compound	space group	system	theory	remark	result	measured
an isolated pair of neutral Sn and La atoms	-	lowest electronic state found, relative to the separate atoms	scalar-relativistic PBE0	not checked against measurements	pair potential V(r) at r = 0.35 Å 10071.7 eV; pair potential V(r) at r = 0.4 Å 7025.3 eV; pair potential V(r) at r = 0.45 Å 5026.7 eV; pair potential V(r) at r = 0.5 Å 3687.8 eV; pair potential V(r) at r = 0.6 Å 2028.6 eV; pair potential V(r) at r = 0.7 Å 1205.2 eV	-
YF3(010)	-	reaction Y* + PMe3(g) → Y(PMe3)* at a top Y atom (originally bonded to 8 F), 1.66 nm² cell	RPBE//r2SCAN+rVV10	not checked against measurements	ΔE_rxn for the ligand-uptake step -0.13 eV	-
W (320)	No. 229	vicinal to (110), no surface reconstruction	r2SCAN+rVV10 on rescaled PBEsol geometries	not checked against measurements	surface energy σ 4.24 J/m2	W (Im-3m): mean surface energy 2.8 J/m² (crystal-vapor)
the gas-phase ion-pair formation e⁻ + Hdmpd → CH3C(CH)CH3⁺ (rearranged) + CH3CCH2⁻ + e⁻	-	parent molecule: 2,4-dimethyl-1,3-pentadiene	ωB97M-V//ωB97X-D3(BJ)	not checked against measurements	0 K thermochemical limit for the reaction 11.00 eV	-
otherwise H-covered 4H-SiC(000-1) with bilayer steps	-	reaction C3H8(g) → CH(CH3)2* + H* (dissociative adsorption) at two neighbouring atoms of a step's edge (bare Si and bare Si), 2.62 nm² cell	transition-state theory on ωB97M-V//r2SCAN+rVV10	r2SCAN+rVV10 missed its lab check on barriers; a spin crossing wasn't calculated; a structure isn't fully relaxed	base-10 logarithm of the rate constant (s⁻¹) at 1100 °C, with the adsorbed state as the initial state 10.7	-
amorphous InGaZnO4 of low density (5.24 g/cm³)	-	24 In atoms, defect-free, quenched sample 8	r2SCAN with semicore states	such values missed their lab check, which had only other elements; a learned potential made the glass	site-averaged absolute value of C_Q for ¹¹⁵In (all In sites) 236 MHz; mean absolute ¹¹⁵In quadrupolar coupling constant C_Q over the 15 sites coordinated by 5 O atoms 239 MHz; mean absolute ¹¹⁵In quadrupolar coupling constant C_Q over the 7 sites coordinated by 6 O atoms 223 MHz	-
alpha-Ga2O3	R-3c	N on O's site	r2SCAN with HSE06 band edges	the host's gap may be too narrow; this method missed its lab check	acceptor level (0/-1) above E_v 2.32 eV; acceptor level (0/-1) below E_c 2.32 eV	Ga2O3 (β, C2/m): defect level above the valence band 0.165 eV (film, for N, acceptor)
substrate-free 1L 2H-MoS2 with one Au adatom	-	-	HSE06 hybrid DFT	-	thermodynamically stable charge state with the Fermi level at mid-gap 0.00 e; maximum stable charge state 1 e; q_min (stable charge states) 0.00 e	-